First-principles data

According to PBEsol ΔSCF on r2SCAN+rVV10 geometries, an F atom (bonded to C; one of 5 alike) of intact adsorbed hexafluoroacetylacetone (enol) on clean anatase TiO₂(101) surface (coverage 0.86 per nm²) (remark: not checked against measurements; at best metastable, as a reacted form is lower) has a core-level F 1s binding-energy shift (relative to F bonded to C in gaseous Hhfac, a mean over 5 such atoms) of -0.87 eV. According to PBEsol with a finer k-mesh on r2SCAN+rVV10 geometries, a wurtzite Zn₀.₆₇Mg₀.₃₃O(0001) thin-film capacitor with its top and bottom Cu(111) electrodes shorted together (8 cation planes thick, ordered alloy with zigzag chains of the rarer cation, fcc Cu strained to fit the film, abrupt single-domain model) (remark: the same calculation in r2SCAN+rVV10 missed its lab check; a band edge is near the Fermi level in r2SCAN+rVV10, so carriers may spill into the film; includes any change in the interface's bonding) has a change in the electron barrier on polarization switching (pointing away from the electrode minus toward it) of -0.22 eV. At the B3LYP-D4/C-PCM with no outer waters level, the monocation [Mo(C₃H₂O₄)(H₂O)₄]⁺ in water solution (octahedral, quartet, ligand bound by 2 carboxyl O; ligand, in any protonation state: malonate) shows a bond length from Mo to the ligand's carboxyl O of 2.046 Å, a shortest bond length from Mo to water of 2.159 Å and a longest bond length from Mo to water of 2.186 Å. According to HSE06, a complex of sulfur at the nitrogen position and sulfur at the nitrogen position in 2H-aluminum nitride (in its lowest form at each charge) (remark: the pair may not be bound; not checked against measurements) has a lowest principal value of the elastic dipole (positive if it expands the crystal) (charge +1, Fermi level at the valence band top) of 31.0 eV, a middle principal value of the elastic dipole (positive if it expands the crystal) (charge +1, Fermi level at the valence band top) of 31.0 eV and a highest principal value of the elastic dipole (positive if it expands the crystal) (charge +1, Fermi level at the valence band top) of 42.2 eV. According to PBE0-D3(BJ)//ωB97X-D3(BJ), the gas-phase dissociative ionization e⁻ + MnCp(CO)2(PF3) → MnCp(CO)2⁺ + PF3 + 2 e⁻ (remark: not checked against measurements; the double hybrid and the other functionals disagree; a ground state's spin is unsure) has a thermochemical threshold energy at 0 K of 8.66 eV. At the TASK on r2SCAN geometries level, cubic BN (F-43m) doped with S on 3.12% of the N sites (2.7×10²¹ cm⁻³) (periodic array of neutral dopants, at the undoped r2SCAN lattice, no spin-orbit coupling) (remark: not checked against measurements) shows a Fermi level above the conduction band edge of 0.748 eV. At the r²SCAN level, an O atom (bonded to 3 Ga; 3.41 Å from the defect) at interstitial H (charge +1; as a hydroxyl; nearest metals Ga at 2.2 Å, Ga at 2.5 Å, In at 2.6 Å, Ga at 2.8 Å and Ga at 3.0 Å) in amorphous In-Ga oxide (In:Ga = 1:5) (remark: not checked against measurements; a learned potential made the glass; without the cell's charged background, about 0.2 eV higher per unit of positive charge; with the core hole its sign may differ) shows an initial-state O 1s binding-energy shift (relative to its element's mean in the defect-free film) of 0.12 eV and an initial-state O 1s binding-energy shift (relative to the same atom without the defect) of 0.31 eV. According to RPBE//rev-vdW-DF2, the reaction Si3H8* → SiH3SiH2SiH2* + H* on Si-terminated PtSi(011) (axes b < a < c) precovered with 6.3 Cl per nm² (1.58 nm² cell) (remark: the surface itself rearranges) has a reverse activation barrier from the separately adsorbed products of 0.69 eV and an energy of the transition state relative to the gas-phase reactant of 2.06 eV. At the LAK on r2SCAN geometries level, an In atom (bonded to 6 O; 3.86 Å from the defect) at interstitial H (charge -1; as a hydroxyl; nearest metals In at 2.5 Å, In at 2.5 Å, Zn at 2.9 Å, In at 2.9 Å and Zn at 3.0 Å) in amorphous In-Ga-Zn-O (In:Ga:Zn = 2:1:3) (remark: such values missed their lab check, which had only other elements; a learned potential made the glass; metals trap two of the electrons, and in HSE06 such forms are almost never as stable as charge +1; includes a lasting rearrangement of the glass) shows a quadrupole coupling C_Q of ¹¹⁵In of 140 MHz. At the HSE06 on r2SCAN geometries level, an H atom (neighbours Ga at 1.52 Å (which has 3 O); nearest O at 2.32 and 2.63 Å) at an O vacancy holding one H (charge -1; as H on metal; the missing O was bonded to 1 In, 1 Ga and 1 Zn; nearest metals Zn at 1.7 Å, In at 1.9 Å, Ga at 2.3 Å, Ga at 2.6 Å and Ga at 3.1 Å) in non-crystalline InGaZnO₄ (remark: such values missed their lab check, which had only other elements; a learned potential made the glass; it may ionize in a larger cell; metals trap two of the electrons, and in HSE06 such forms are almost never as stable as charge +1) shows a quadrupole coupling C_Q of ²H of 0.083 MHz and a field-gradient asymmetry η of 0.06. According to r2SCAN+rVV10, the reaction O(surface) + H2S(g) → S(surface) + H2O(g) on initially clean MgO(100) after S-for-O substitution at 5.7 nm⁻² (1.41 nm² cell) (remark: not checked against measurements; a rebuilt layer, which a real surface needn't reach) has a mean reaction energy (from zero up to this coverage) of 0.73 eV and a mean reaction energy (from 2.8 per nm² up to this coverage) of 1.12 eV. At the r2SCAN with semicore states level, a Zn atom (bonded to 4 O at 1.93 to 2.08 Å) in amorphous Ga-Zn oxide (Ga:Zn = 1:2) (defect-free, quenched sample 5) (remark: such values missed their lab check; a learned potential made the glass) shows a quadrupole coupling C_Q of ⁶⁷Zn of 26.2 MHz. According to ωB97X-D3(BJ), the reactant complex (RC) for the abstraction Nb(CH₃O)₅(g) + NH₂(g) → Nb(CH₃O)₄(HCHO)(g) + NH₃(g) (doublet) has an entropy at 298 K and 1 bar relative to the separated reactants of -146.6 J/(mol K), a Nb-N distance (additional bond between the two reactants) of 2.29 Å, a Nb-N Mayer bond order (additional bond between the two reactants) of 0.41, a O-N distance (additional bond between the two reactants) of 2.34 Å, a O-N Mayer bond order (additional bond between the two reactants) of 0.19 and a total Hirshfeld charge on the first reactant's atoms of -0.08 e. According to r2SCAN ΔSCF on r2SCAN+rVV10 geometries, a surface Rh atom (bonded to 9 Rh, and to C and Hf of the adsorbate; 0.3 Å above the adsorbate-free surface's top heavy atom) beside intact adsorbed HfCp(NMe2)3 on clean Rh(111) surface (coverage 1.01 per nm²) (remark: its lab check passed, but had no case like this; partly dissociated, with a bond stretched by over 18%) has a core-level Rh 3d5/2 binding energy (from the Fermi level, calibrated to one measured line) of 307.18 eV, a core-level Rh 3d5/2 binding-energy shift (relative to the substrate's own line) of -0.04 eV, an initial-state part of the Rh 3d5/2 shift (relative to the substrate's own line) of -0.37 eV and a final-state (screening) part of the Rh 3d5/2 shift (relative to the substrate's own line) of 0.33 eV. At the r2SCAN-D4//ωB97X-D3(BJ) level, the gas-phase oxidative-addition pathway from Rh(CH₂CHCH₂)(CO)₂ + PH₃ to RhH(CH₂CHCH₂)(PH₂)(CO)₂ (remark: the same calculation in ωB97M-V missed its lab check on activation energies; part of the path wasn't followed, so the barrier may be higher) shows a transition-state enthalpy at 298 K (relative to the separated reactants, singlet path) of 29.2 kJ/mol. At the rev-vdW-DF2 level, CH₃* → CH₂* + H* on NiSi(111), Ni/Si termination, 5.2 CH₃ per nm² precoverage (1.16 nm² cell) (remark: this method missed its lab check on clean surfaces' barriers; the layer rearranges into a higher form than its reference, and a lower one may exist) shows a reverse activation barrier from the separately adsorbed products of 0.41 eV. At the RPBE on rescaled r2SCAN geometries level, the interstitial-interstitial C–H complex in cubic cobalt in Fm3̄m (108-site supercell, 2.54 Å apart, sharing 2 host neighbours, C beside 6 Co, H beside 6 Co) (remark: not checked against measurements) shows a binding energy (positive if they attract) of 0.031 eV. According to HISS, an O vacancy near the interface of Hf0.5Zr0.5O2/SiO2 on Si(001) (2.2 Å into the amorphous SiO2 from interface 4, the lower (001) face of Si against SiO2, at a site bonded to 2 Si) (remark: one site in one model; one charge is only metastable; a nearby site is lower; a lower state of another sort isn't counted; the same calculation in HSE06 missed its lab check) has a transition level above valence band of Si (+2/+1) of -0.59 eV. At the LAK on r2SCAN geometries level, an In atom (bonded to 7 O; 3.86 Å from the defect) at interstitial H (charge +1; as a hydroxyl; nearest metals Zn at 2.2 Å, In at 2.5 Å, Zn at 2.5 Å, In at 2.5 Å and In at 2.6 Å) in amorphous In-Ga-Zn-O (In:Ga:Zn = 5:1:6) (remark: such values missed their lab check, which had only other elements; a learned potential made the glass) shows a quadrupole coupling C_Q of ¹¹⁵In of 133 MHz. According to rev-vdW-DF2, the band of the symmetric C-H stretch of CH3 bonded to C (2 modes per cell) at the reacting site after the step AlMe2(OiPr) → AlMe(OiPr)* + Me* on clean Mo(110) surface (1.1 nm² cell) (remark: the product may have lower forms) has a mean length of the stretching bonds of 1.103 Å. According to transition-state theory on r2SCAN+rVV10, the reaction Si-C + HBr → Si-Br + H-C of one molecule with one Si-C bond in organosilicate glass (SiCOH) with CH2 as a quarter of its bridges (modelled as Si32C16O48H32) (at one 1.85 Å bond picked as typical, with the attacked Si bonded to 2 O and 2 C, and the leaving C to 2 H and 2 Si at angles of 110°, 110° and 111° to the bond) (remark: not checked against measurements; the glass is a bond-switching model; no tunnelling or back reaction) has a log10 of the prefactor in s⁻¹ (including the zero-point term, 25 °C) of 10.9, a log10 of the rate constant in s⁻¹ (once the molecule is beside the bond, 400 °C) of -2.9, a log10 of the rate per bond in s⁻¹ (in equilibrium with the gas at 1 bar, 400 °C) of -5.9, a log10 of the prefactor in s⁻¹ (including the zero-point term, 400 °C) of 11.4, a log10 of the rate constant in s⁻¹ (once the molecule is beside the bond, 900 °C) of 3.3 and a log10 of the rate per bond in s⁻¹ (in equilibrium with the gas at 1 bar, 900 °C) of -1.0. According to HSE06, a complex of the carbon vacancy and germanium at the silicon position in 4H-silicon carbide (on the hexagonal site of Si and the quasi-cubic site of C, net spin 0 μB at charge +2 and 1 μB at charge +1) has a mass-weighted displacement ΔQ between the charge states (+2/+1) of 1.86 amu^½ Å and a largest displacement of an atom between the charge states (+2/+1) of 0.18 Å. According to r2SCAN on HSE06 geometries, a complex of substitutional indium and substitutional carbon in c-silicon (charge 0, spin 1/2, about Cs symmetry, nucleus: C with 3 Si at 1.94 to 1.95 Å and 1 In at 2.31 Å, part of the defect, 4.17 Å from the atom with the most spin) (remark: the cell is far too small for this state) has a net spin on the atom (in its Voronoi cell) of 0.009 electrons. According to r²SCAN, F migration by the interstitial mechanism in MoN in Pnma (at the highest saddle for diffusion along [010], F next to 2 Mo and 2 N) has a Bader charge of F of -0.73 e and a Bader volume of F of 7.3 Å³.